Computed values

With TASK on r2SCAN geometries, we obtain for MgZnO2 (Pmc21) with Al on 3.12% of the Zn sites (6.6×10²⁰ cm⁻³) (ordered alloy, periodic array of neutral dopants, at the undoped r2SCAN lattice, no spin-orbit coupling) (remark: not checked against measurements) a penetration of the Fermi level into the conduction band of the impurity-free host with as many electrons in a uniform positive background of 0.691 eV.

With TASK on r2SCAN geometries, we obtain for cubic SrTiO3 (Pm-3m) with H on 2.08% of the O sites (1.0×10²¹ cm⁻³) (periodic array of neutral dopants, at the undoped r2SCAN lattice, no spin-orbit coupling) (remark: not checked against measurements) a penetration of the Fermi level into the conduction band of the impurity-free host with as many electrons in a uniform positive background of 0.140 eV.

Calculations on Mo-substituted ZnO (P63mc, Zn-site dopant fraction 6.25%, dopant concentration 2.6×10²¹ cm⁻³) (periodic array of neutral dopants, at the undoped r2SCAN lattice, site symmetry m, no spin-orbit coupling) with r2SCAN (remark: not checked against measurements; another form is close in energy, and other methods may prefer it; the Fermi level is uncertain) yield a Fermi level position with respect to the conduction band edge (E$_{F}$ − E$_{c}$) of 1.712 eV.

With HSE06 on r2SCAN geometries, we obtain for Se-substituted GaSb (F-43m, Sb-site dopant fraction 6.25%, dopant concentration 1.1×10²¹ cm⁻³) (periodic array of neutral dopants, at the undoped r2SCAN+rVV10 lattice, no spin-orbit coupling) (remark: not checked against measurements; the Fermi level is uncertain; the sampled k-points may miss some valleys) a Fermi level position with respect to the conduction band edge (E$_{F}$ − E$_{c}$) of 0.802 eV.

With r2SCAN, we obtain for AlAs (F-43m) with Se on 1.56% of the As sites (3.4×10²⁰ cm⁻³) (periodic array of neutral dopants, at the undoped r2SCAN lattice, no spin-orbit coupling) (remark: not checked against measurements) a rigid-band Fermi level above the CBM of the pristine host at the same electron density of 0.218 eV and a Fermi-level density of states N(E$_{F}$) for the same number of electrons in rigid host bands of 2.6e+21 per eV per cm³.

With r2SCAN, we obtain for heavily doped InGaZnO$_{4}$ (R3m) in which 3.1×10²¹ bromine atoms per cm³ replace 6.25% of the oxygen atoms (crystal with Ga and Zn in separate layers, periodic array of neutral dopants, site beside 1 Ga and 3 Zn, at the undoped r2SCAN lattice, site symmetry 3m, no spin-orbit coupling) (remark: not checked against measurements; the structure may be peculiar to so small a cell; the Fermi level is uncertain) a Fermi level position with respect to the conduction band edge (E$_{F}$ − E$_{c}$) of 1.776 eV.

Calculations on cubic BN (F-43m) with Se on 3.12% of the N sites (2.7×10²¹ cm⁻³) (periodic array of neutral dopants, at the undoped r2SCAN lattice, no spin-orbit coupling) with r2SCAN (remark: not checked against measurements) yield a rigid-band Fermi level above the CBM of the pristine host at the same electron density of 0.741 eV and a Fermi-level density of states N(E$_{F}$) for the same number of electrons in rigid host bands of 5.8e+21 per eV per cm³.

With TASK on r2SCAN geometries, we obtain for AlAs (F-43m) with S on 1.56% of the As sites (3.4×10²⁰ cm⁻³) (periodic array of neutral dopants, at the undoped r2SCAN lattice, no spin-orbit coupling) (remark: not checked against measurements) a rigid-band Fermi level above the CBM of the pristine host at the same electron density of 0.231 eV and a Fermi-level density of states N(E$_{F}$) for the same number of electrons in rigid host bands of 2.4e+21 per eV per cm³.